NaScSe2 [R-3m], interstitial H
functional: r2SCAN+rVV10, against HSE06's band edges
donor CTL below the CB minimum: 0.95 eV
acceptor level of interstitial hydrogen above the valence-band maximum: 1.23 eV
depth of the defect's deepest level from the nearer band edge: 0.95 eV

BaCu2S2 [Pnma, #62], point defect H_i
functional: r2SCAN, against HSE06's band edges
donor CTL below the CB minimum: 1.17 eV
acceptor level of interstitial hydrogen above the valence-band maximum: 1.16 eV
depth of the defect's deepest level from the nearer band edge: 0.92 eV

CsAlS2 [C2/c], P on S's site
functional: r2SCAN, against HSE06's band edges
donor CTL below the CB minimum: 3.64 eV
acceptor ionization energy of the dopant: 2.00 eV
depth of the defect's deepest level from the nearer band edge: 2.00 eV

Na3BS3 [C2/c, #15], point defect P_S
functional: r2SCAN+rVV10, against HSE06's band edges
donor CTL below the CB minimum: 2.76 eV
dopant acceptor ionization energy EA − EV: 1.96 eV
depth of the defect's deepest level from the nearer band edge: 1.66 eV